formula & symmetry & system & functional & remark & result \\
\hline
InSbTe2 & R3m, rhombohedral & - & PET-OMat-S (machine-learned potential) & without LO-TO splitting & highest-frequency Γ mode without LO–TO splitting 139 1/cm \\
2H-YCuO2 & P63/mmc & (11-20) surface, 8.8 Å film & vdW-DF3-opt1 & - & ionization energy 3.99 eV \\
rubidium sodium selenide (RbNaSe) & P4/nmm, tetragonal & neutral antisite sodium on the rubidium sublattice, pure-element reservoirs, 24-atom supercell & PBEsol & - & defect formation energy 0.56 eV \\
Ti4Mo & I4/m & (100) surface, 3.6 Å film & r2SCAN & - & surface formation energy 2.36 J/m^2 \\